Computed values

With r²SCAN, we obtain for an O atom (bonded to 3 Ga; 2.87 Å from the defect) at interstitial H (charge -1; as a hydroxyl; nearest metals Zn at 2.4 Å, Zn at 2.4 Å, Ga at 2.5 Å, In at 2.9 Å and Ga at 2.9 Å) in InGaZnO4 in a low-density amorphous state at 5.53 g/cm³ (remark: such values missed their lab check; a learned potential made the glass; metals trap two of the electrons, and in HSE06 such forms are almost never as stable as charge +1; includes a lasting rearrangement of the glass) a C_Q (e²qQ/h) of ¹⁷O of 5.72 MHz and a quadrupolar asymmetry of 0.21.
With LAK on r2SCAN geometries, we obtain for an O atom (bonded to 4 In at 2.15 to 2.28 Å) in amorphous In-Ga-Zn-O (In:Ga:Zn = 5:1:3) (defect-free, quenched sample 3) (remark: such values missed their lab check; a learned potential made the glass) a C_Q (e²qQ/h) of ¹⁷O of 0.86 MHz.
Calculations on an O atom (bonded to 3 In and 1 Zn; 2.54 Å from the defect) at interstitial H (charge -1; as H on metal; nearest metals Ga at 1.8 Å, In at 1.8 Å, Zn at 2.9 Å, In at 3.0 Å and In at 3.3 Å) in amorphous In-Ga-Zn-O (In:Ga:Zn = 3:1:2) with r²SCAN (remark: such values missed their lab check; a learned potential made the glass; usually not the lowest form at this charge) yield a C_Q (e²qQ/h) of ¹⁷O of 2.18 MHz and a quadrupolar asymmetry of 0.69.
Calculations on an O atom (bonded to 1 In and 2 Ga at 1.83 to 2.14 Å) in amorphous In-Ga-O with In:Ga = 1:2 (defect-free, quenched sample 2) with r²SCAN (remark: such values missed their lab check; a learned potential made the glass) yield a C_Q (e²qQ/h) of ¹⁷O of 5.34 MHz and a quadrupolar asymmetry of 0.34.
Calculations on an O atom (of a hydroxyl; neighbours Ga at 1.90 Å (which has 4 O), In at 2.12 Å (6 O); H at 1.004 Å; 1.0 Å from the defect) at interstitial H (charge -1; as a hydroxyl; nearest metals Ga at 2.5 Å, In at 2.5 Å, Ga at 2.6 Å, Ga at 3.0 Å and Ga at 3.0 Å) in amorphous In-Ga-Zn oxide (In:Ga:Zn = 2:3:1) with r²SCAN (remark: such values missed their lab check; a learned potential made the glass; it may ionize in a larger cell; metals trap two of the electrons, and in HSE06 such forms are almost never as stable as charge +1) yield a C_Q (e²qQ/h) of ¹⁷O of 5.98 MHz and a quadrupolar asymmetry of 0.60.
With LAK on r2SCAN geometries, we obtain for an O atom (bonded to 1 In and 2 Ga; 3.16 Å from the defect) at interstitial H (charge -1; as H on metal; nearest metals In at 1.9 Å, In at 2.0 Å, Ga at 2.6 Å, In at 2.9 Å and Ga at 3.4 Å) in amorphous In-Ga-O with In:Ga = 1:1 (remark: such values missed their lab check; a learned potential made the glass; usually not the lowest form at this charge; includes a lasting rearrangement of the glass) a C_Q (e²qQ/h) of ¹⁷O of 4.87 MHz.
Calculations on an O atom (bonded to 4 Zn at 1.96 to 2.05 Å) in amorphous In-Ga-Zn-O (In:Ga:Zn = 3:1:1) (defect-free, quenched sample 4) with r²SCAN (remark: such values missed their lab check; a learned potential made the glass) yield a C_Q (e²qQ/h) of ¹⁷O of -0.81 MHz and a quadrupolar asymmetry of 0.46.
Calculations on an O atom (bonded to 1 In and 3 Zn; 2.72 Å from the defect) at an O vacancy (charge +2; the missing O was bonded to 1 In and 3 Zn; nearest metals Zn at 2.1 Å, In at 2.2 Å, Zn at 2.3 Å, Zn at 2.4 Å and In at 3.4 Å) in amorphous In-Zn-O with In:Zn = 1:3 with HSE06 on r2SCAN geometries (remark: such values missed their lab check; a learned potential made the glass; includes a lasting rearrangement of the glass) yield a C_Q (e²qQ/h) of ¹⁷O of 3.58 MHz.
With HSE06 on r2SCAN geometries, we obtain for an O atom (bonded to 1 In and 2 Ga; 3.87 Å from the defect) at an O vacancy holding two H (charge +2; as one H on metal and a hydroxyl; the missing O was bonded to 1 In, 1 Ga and 2 Zn; nearest metals Ga at 1.7 Å, Zn at 2.1 Å, Zn at 2.3 Å, In at 2.8 Å and Ga at 3.5 Å) in amorphous In-Ga-Zn-O (In:Ga:Zn = 1:3:2) (remark: such values missed their lab check; a learned potential made the glass) a C_Q (e²qQ/h) of ¹⁷O of 4.61 MHz.
Calculations on an O atom (bonded to 2 In and 2 Ga at 1.89 to 2.21 Å) in amorphous In-Ga-Zn oxide (In:Ga:Zn = 1:4:1) (defect-free, quenched sample 2) with LAK on r2SCAN geometries (remark: such values missed their lab check; a learned potential made the glass) yield a C_Q (e²qQ/h) of ¹⁷O of 1.85 MHz.
Calculations on an O atom (bonded to 3 In; to 4 In without the defect; 3.86 Å from the defect) at interstitial H (charge -1; as a hydroxyl; nearest metals In at 2.6 Å, In at 2.7 Å, In at 2.8 Å, In at 2.9 Å and In at 2.9 Å) in In2O3 in the amorphous state with r²SCAN (remark: such values missed their lab check; a learned potential made the glass; it may ionize in a larger cell; metals trap two of the electrons, and in HSE06 such forms are almost never as stable as charge +1; includes a lasting rearrangement of the glass) yield a C_Q (e²qQ/h) of ¹⁷O of 2.49 MHz and a quadrupolar asymmetry of 0.43.
With HSE06 on r2SCAN geometries, we obtain for an O atom (bonded to 4 In; 3.70 Å from the defect) at interstitial H (charge +1; as a hydroxyl; nearest metals Zn at 2.4 Å, In at 2.5 Å, In at 2.6 Å, In at 2.7 Å and In at 2.7 Å) in amorphous In-Ga-Zn-O (In:Ga:Zn = 4:1:1) (remark: such values missed their lab check; a learned potential made the glass) a C_Q (e²qQ/h) of ¹⁷O of 2.01 MHz.
Calculations on an O atom (bonded to 1 In and 2 Ga; to 2 In and 2 Ga without the defect; 3.09 Å from the defect) at interstitial H (charge +1; as a hydroxyl; nearest metals Ga at 2.5 Å, Ga at 2.6 Å, Ga at 2.6 Å, In at 2.8 Å and In at 2.9 Å) in amorphous In-Ga oxide (In:Ga = 2:1) with LAK on r2SCAN geometries (remark: such values missed their lab check; a learned potential made the glass; the sign means little, as η is near 1) yield a C_Q (e²qQ/h) of ¹⁷O of 3.15 MHz.
Calculations on an O atom (bonded to 1 Ga and 2 Zn; 2.40 Å from the defect) at interstitial H (charge -1; as a hydroxyl; nearest metals Zn at 2.4 Å, Zn at 2.4 Å, Ga at 2.5 Å, Zn at 2.6 Å and Ga at 2.8 Å) in amorphous In-Ga-Zn-O (In:Ga:Zn = 4:2:3) with LAK on r2SCAN geometries (remark: such values missed their lab check; a learned potential made the glass; it may ionize in a larger cell; metals trap two of the electrons, and in HSE06 such forms are almost never as stable as charge +1) yield a C_Q (e²qQ/h) of ¹⁷O of 5.51 MHz.
Calculations on an O atom (bonded to 3 Ga and 1 Zn; to 3 Ga without the defect; 2.80 Å from the defect) at interstitial H (charge -1; as H on metal; nearest metals Ga at 1.6 Å, Zn at 1.8 Å, Zn at 2.8 Å, Ga at 2.9 Å and Ga at 2.9 Å) in amorphous Ga-Zn-O with Ga:Zn = 1:2 with LAK on r2SCAN geometries (remark: such values missed their lab check; a learned potential made the glass; usually not the lowest form at this charge) yield a C_Q (e²qQ/h) of ¹⁷O of 2.58 MHz.
Calculations on an O atom (bonded to 1 Ga and 2 Zn; 3.35 Å from the defect) at interstitial H (charge -1; as a hydroxyl; nearest metals Zn at 2.3 Å, Zn at 2.4 Å, Ga at 2.5 Å, Zn at 2.5 Å and Zn at 2.6 Å) in amorphous Ga-Zn-O with Ga:Zn = 1:5 with r²SCAN (remark: such values missed their lab check; a learned potential made the glass; it may ionize in a larger cell; metals trap two of the electrons, and in HSE06 such forms are almost never as stable as charge +1; includes a lasting rearrangement of the glass; the sign means little, as η is near 1) yield a C_Q (e²qQ/h) of ¹⁷O of 3.50 MHz and a quadrupolar asymmetry of 0.97.
With LAK on r2SCAN geometries, we obtain for an O atom (bonded to 4 In and 1 Ga; 3.43 Å from the defect) at interstitial H (charge +1; as a hydroxyl; nearest metals In at 2.6 Å, In at 2.7 Å, In at 2.8 Å, Ga at 2.9 Å and In at 3.5 Å) in amorphous In-Ga-O with In:Ga = 3:1 (remark: such values missed their lab check; a learned potential made the glass) a C_Q (e²qQ/h) of ¹⁷O of 2.15 MHz.
Calculations on an O atom (bonded to 2 In and 1 Ga; 3.32 Å from the defect) at interstitial H (charge +1; as a hydroxyl; nearest metals Zn at 2.3 Å, Ga at 2.4 Å, Ga at 2.7 Å, Zn at 2.9 Å and Zn at 3.1 Å) in amorphous In-Ga-Zn-O (In:Ga:Zn = 1:1:2) with LAK on r2SCAN geometries (remark: such values missed their lab check; a learned potential made the glass; includes a lasting rearrangement of the glass) yield a C_Q (e²qQ/h) of ¹⁷O of 4.60 MHz.
With HSE06 on r2SCAN geometries, we obtain for an O atom (bonded to 4 In; to 3 In without the defect; 2.63 Å from the defect) at an O vacancy holding two H (charge 0; as two H on metals; the missing O was bonded to 4 In; nearest metals In at 2.1 Å, In at 2.2 Å, In at 2.7 Å, In at 3.0 Å and In at 3.5 Å) in amorphous In-Zn-O with In:Zn = 2:1 (remark: such values missed their lab check; a learned potential made the glass; the structure isn't a minimum in HSE06) a C_Q (e²qQ/h) of ¹⁷O of 1.51 MHz.
Calculations on an O atom (bonded to 2 In and 1 Zn; 3.79 Å from the defect) at interstitial H (charge -1; as a hydroxyl; nearest metals Zn at 2.4 Å, Zn at 2.5 Å, In at 2.5 Å, Zn at 2.5 Å and In at 2.9 Å) in amorphous In-Ga-Zn-O (In:Ga:Zn = 5:1:6) with HSE06 on r2SCAN geometries (remark: such values missed their lab check; a learned potential made the glass; metals trap two of the electrons, and in HSE06 such forms are almost never as stable as charge +1; includes a lasting rearrangement of the glass) yield a C_Q (e²qQ/h) of ¹⁷O of 4.64 MHz.
With LAK on r2SCAN geometries, we obtain for an O atom (bonded to 3 In and 1 Zn; 3.22 Å from the defect) at interstitial H (charge +1; as a hydroxyl; nearest metals Zn at 2.5 Å, Zn at 2.6 Å, Ga at 2.7 Å, In at 2.7 Å and In at 2.9 Å) in amorphous In-Ga-Zn oxide (In:Ga:Zn = 2:2:1) (remark: such values missed their lab check; a learned potential made the glass) a C_Q (e²qQ/h) of ¹⁷O of 2.45 MHz.
With r2SCAN with semicore states, we obtain for an O atom (bonded to 2 In and 2 Zn at 1.92 to 2.48 Å) in amorphous In-Ga-Zn-O (In:Ga:Zn = 2:1:3) (defect-free, quenched sample 2) (remark: such values missed their lab check; a learned potential made the glass) a C_Q (e²qQ/h) of ¹⁷O of 3.45 MHz.
Calculations on an O atom (bonded to 4 Ga at 1.86 to 2.23 Å) in Ga2O3 in the amorphous state (defect-free, quenched sample 1) with HSE06 on r2SCAN geometries (remark: such values missed their lab check; a learned potential made the glass) yield a C_Q (e²qQ/h) of ¹⁷O of 4.86 MHz.
With LAK on r2SCAN geometries, we obtain for an O atom (bonded to 3 In at 2.19 to 2.25 Å) in amorphous In-Ga-Zn-O (In:Ga:Zn = 10:1:1) (defect-free, quenched sample 4) (remark: such values missed their lab check; a learned potential made the glass) a C_Q (e²qQ/h) of ¹⁷O of 4.22 MHz.
With r²SCAN, we obtain for an O atom (bonded to 1 In, 1 Ga and 2 Zn; 3.11 Å from the defect) at an O vacancy holding one H (charge -1; as H on metal; the missing O was bonded to 1 In, 1 Ga and 1 Zn; nearest metals Ga at 2.0 Å, In at 2.1 Å, Zn at 2.4 Å, In at 3.2 Å and Zn at 3.5 Å) in amorphous In-Ga-Zn-O (In:Ga:Zn = 1:1:4) (remark: such values missed their lab check; a learned potential made the glass; it may ionize in a larger cell; metals trap two of the electrons, and in HSE06 such forms are almost never as stable as charge +1) a C_Q (e²qQ/h) of ¹⁷O of 4.54 MHz and a quadrupolar asymmetry of 0.35.